MgMnVP2O8F2 (P-1), neutral O vacancy (site 4 of 4), 30-atom cell / r2SCAN+rVV10 / total spin magnetic moment of the cell: 12 μ_B / maximum atom-resolved spin moment: 3.975 μ_B
RbCuMnTe2 (Imm2), neutral Te-on-Mn antisite, 30-atom cell / DFT-PBEsol (remark: doubtful: it relaxed to a cell whose proportions differ from the given one's by over 8%) / total spin magnetic moment of the cell: 5.001 μ_B / maximum atom-resolved spin moment: 3.825 μ_B
HfTaFe4 (F-43m), Zn substituting for Fe, 1 in 16 / DFT-PBEsol (remark: doubtful) / total spin magnetic moment of the cell: 20.14 μ_B
Fe2 Se2 Tl1 (I4/mmm), Zn-on-Fe substitution, 1 in every 10 substituted / DFT-r2SCAN / total spin magnetic moment of the cell: 31 μ_B / maximum atom-resolved spin moment: 3.224 μ_B
AgInTe2 (I-42d), Sb substituting for Te, 1 in 16 / r2SCAN+rVV10 (remark: doubtful: the moment doesn't fit the electron count, so bands are partly filled on this k-mesh) / total spin magnetic moment of the cell: 0.750 μ_B / maximum atom-resolved spin moment: 0.182 μ_B
Cr1 In1 Mn2 N1 (Cmmm), neutral antisite Mn on the Cr sublattice, calculated in a cell of 30 atoms / DFT-HSE06 / total spin magnetic moment of the cell: 2.186 μ_B / maximum atom-resolved spin moment: 3.311 μ_B
wurtz-stannite Cu₂CdSiS₄, W-on-Cd substitution, 1 in every 4 substituted / r2SCAN+rVV10 / total spin magnetic moment of the cell: 2 μ_B / maximum atom-resolved spin moment: 1.002 μ_B
C2 Mn1 Y1 (P6₃/mmc), P-on-C substitution, 1 in every 16 substituted / DFT-r2SCAN (remark: doubtful) / total spin magnetic moment of the cell: 20.26 μ_B